DFT results

Q: What does HSE give for P substituting for Ge complexed with Hf substituting for Ge (PGe–HfGe) in quartz-type germanium dioxide (charge 0, spin 1/2, about C1 symmetry, nucleus: Ge with 4 O at 1.73 to 1.75 Å, 3.2 Å from the atom with the most spin) (remark: this charge is never the stable one)?
A: The quadrupole coupling eQVzz/h of ⁷³Ge is 12.1 MHz, the field-gradient asymmetry η is 0.66, the net spin on the atom (in its Voronoi cell) is 0.015 electrons, the net s spin on the atom (in its PAW sphere) is 0.009 electrons, the net p spin on the atom (in its PAW sphere) is 0.008 electrons and the net d spin on the atom (in its PAW sphere) is 0.001 electrons.